SCAN predicts that the neutral Ta vacancy (next to 1 Nb and 7 W) in ordered Ta₀.₇₅Nb₀.₂₅W₂ [P3m1, #156] (supercell of 36 atoms) has a density of states within about 0.4 eV of the Fermi level of 0.512 states/eV per atom. DFT-HSE06 predicts that D03-ordered Fe₃Co has a density of states within about 0.4 eV of the Fermi level of 0.413 states/eV per atom, a spin polarisation near the Fermi level of -60.47 % and a largest spin moment on one atom of 2.989 μB. rMS-RPBEl gives TaRhCu₃Ni [R3m, #160] a density of states within about 0.4 eV of the Fermi level of 0.611 states/eV per atom and an energy of mixing from TaRhNi4 and TaRhCu4 in the F-43m structure of 15.48 meV/atom. WC predicts that Cd at the Ca position in Ca₂Zn₃ [P4/mbm, #127] (1 out of 12) has a density of states within about 0.4 eV of the Fermi level of 0.539 states/eV per atom. DFT (LDA) gives BaSrPd2Ga2 [P-3m1] a density of states within about 0.4 eV of the Fermi level of 0.717 states/eV per atom. DFT-HSE06 predicts that hP12-WB2 [P63/mmc] has a density of states within about 0.4 eV of the Fermi level of 0.213 states/eV per atom. TASK predicts that the neutral Ni vacancy (4-fold site) in ScNi₆P₄ [P-6m2, #187] (supercell of 33 atoms) has a density of states within about 0.4 eV of the Fermi level of 0.487 states/eV per atom. vdW-DF predicts that Hf at the Zr position (site 2 of 2) in ordered Zr₀.₈Ti₀.₂N [R-3m, #166] (8.33% Hf doping) has a density of states within about 0.4 eV of the Fermi level of 0.362 states/eV per atom.